First-principles data

| Formula | Space group | Theory | Compression modulus [GPa] | observed |
|---|---|---|---|---|
| double perovskite lanthanum magnesium titanate | - | r²SCAN+U | 158 | - |
| BaGe6 | Cmcm | DFT-r2SCAN | 56 | - |
| LiBaMg11 | C2/m | r²SCAN+rVV10 | 33 | - |
| nickel orthosilicate | Pnma | r²SCAN+U+rVV10 | 167 | bulk modulus 165.3 GPa (olivine, single crystal, 298 K, adiabatic, Hill average of single-crystal constants, Brillouin scattering) |
| Au4Pd4Mg | I4/mmm | DFT-r2SCAN | 156 | - |
| Zn2SnSiN4 | Pc | DFT-r2SCAN | 178 | - |
| Zr3Pb2O8 | C2/m | DFT-r2SCAN | 70 | - |
| Ta3Ge2 | P4/mbm | DFT-PBEsol | 206 | - |
| CaNaSi4 | R3m | DFT-r2SCAN | 52 | - |
| AuGa2 | Fm-3m | DFT-r2SCAN | 88 | - |
| K2NaAlF6 | Fm-3m | DFT-r2SCAN | 54 | - |
| Ga2Ag3Ba | Cmcm | DFT-r2SCAN | 58 | - |
| IrSbS | Pca2_1 | DFT-r2SCAN | 153 | - |
| Fe2Ba3O6 | I4/mmm | DFT-r2SCAN | 103 | - |
| Zr6O | P-31m | DFT-PBEsol | 119 | - |
| K3Ca2RuO6 | C2/m | DFT-r2SCAN | 84 | - |